{"formula": "K2HfTe3(10-1) surface", "sg": "No. 12", "xc": "DFT-r2SCAN", "surface energy [J/m²]": 0.18}
{"formula": "Hf2MoIr(111) surface", "sg": "No. 225", "xc": "DFT-r2SCAN", "surface energy [J/m²]": 2.76}
{"formula": "Sc3IrAl3Ge2(11-20) surface", "sg": "No. 189", "xc": "DFT-r2SCAN", "surface energy [J/m²]": 1.42}
{"formula": "ordered PdIn0.5Al0.5(103) surface", "sg": "No. 123", "xc": "DFT-r2SCAN", "surface energy [J/m²]": 1.21}
{"formula": "Ca2MgIrO6", "sg": "P21/c", "case": "(111) surface", "xc": "DFT-r2SCAN", "surface energy [J/m²]": 1.38}
{"formula": "CuMg2InSe4(20-1) surface", "sg": "No. 8", "xc": "DFT-r2SCAN", "surface energy [J/m²]": 0.44}
{"formula": "MgSc2Se4 spinel(311) surface", "xc": "r2SCAN+rVV10", "surface energy [J/m²]": 0.80}
{"formula": "Na3Cd11", "sg": "Immm", "case": "(013) surface", "xc": "r2SCAN+rVV10", "remark": "perhaps lowered by a distortion", "surface energy [J/m²]": 0.59}
{"formula": "MgPt7(110) surface", "sg": "No. 225", "xc": "DFT-r2SCAN", "surface energy [J/m²]": 1.90}
{"formula": "Ac2Ge2Te(01-12) surface", "sg": "No. 166", "xc": "r2SCAN+D4", "surface energy [J/m²]": 0.68}
{"formula": "Rb3Se2S(11-20) surface", "sg": "No. 189", "xc": "DFT-r2SCAN", "remark": "may be polar", "surface energy [J/m²]": 0.32}
{"formula": "ordered GeTe0.75Se0.25(10-14) surface", "sg": "No. 160", "xc": "DFT-r2SCAN", "surface energy [J/m²]": 0.20}